Simulation summary

r²SCAN+rVV10 run on cubic TlAu (Fm-3m, no. 225) finished: total magnetic moment per atom = 0.00 μB/atom
r2SCAN run on tetragonal Sc2LiF7 (P4/mbm, no. 127) finished: mass per unit volume = 2.86 g/cm3, E_hull (compound itself excluded from the hull) = 75 meV atom⁻¹, cohesive energy of the solid = 5.55 eV per atom
r²SCAN+U run on Na2MgNi3O8 (R-3m) finished: total magnetic moment per atom = 0.00 μB/atom
r²SCAN+rVV10 with independent particles and HSE06's gap, where absorption reaches 1 per μm run on tetragonal SrLiP (P4/nmm, no. 129) finished: photon energy at which the absorption coefficient reaches 1 μm⁻¹ = 1.51 eV
r²SCAN+rVV10 with independent particles and HSE06's gap, where absorption reaches 1 per μm run on tetragonal Cs2PdCl4 (cesium tetrachloropalladate(II)) (P4/mmm, no. 123) finished: photon energy at which the absorption coefficient reaches 1 μm⁻¹ = 4.51 eV
PBE run on cubic CuNiSc2 (Fm-3m, no. 225) finished: average volume per atom = 16.6 Å3/atom
r²SCAN+rVV10 run on rhombohedral Cd3(BO3)2 (cadmium orthoborate) (R-3c, no. 167) finished: ΔE_f = -1.91 eV per atom
HSE06 run on rhombohedral Sn2BaO3 (R-3m, no. 166) finished: computed E_g^dir = 1.25 eV, computed E_g (with SOC) = 1.16 eV
HSE06+D3 run on monoclinic SbOCl (antimony oxychloride) (C2/m, no. 12) finished: computed E_g^dir = 3.50 eV, mass per unit volume = 4.58 g/cm3, E_hull (compound itself excluded from the hull) = 9 meV atom⁻¹; vs experiment: SbOCl (P21/c): density = 4.36 g/cm³ (single crystal, X-ray density from cell, X-ray diffraction)
r2SCAN run on monoclinic La2C2Cl (C2/c, no. 15) finished: total magnetic moment per atom = 0.00 μB/atom
r²SCAN+rVV10 run on Hg3OI (C2/m) finished: ΔE_f = -0.18 eV per atom
r2SCAN run on orthorhombic Sc2Ni2Se3 (Imm2, no. 44) (remark: without LO-TO splitting) finished: highest-frequency Γ mode without LO–TO splitting = 268 1/cm
PBEsol, at 300 K with vibrations run on ThIr (Pnma) finished: V(300 K) from PBEsol including phonons = 22.89 Å3/atom
PBEsol run on tetragonal Sn2CdCa (P4/mmm, no. 123) finished: ΔE_f = -0.40 eV per atom
r²SCAN+rVV10 run on CsBaSb (P63/mmc) finished: average volume per atom = 41.3 Å3/atom
r2SCAN run on orthorhombic Pt2LaSrSb2 (Imm2, no. 44) finished: total magnetic moment per atom = 0.00 μB/atom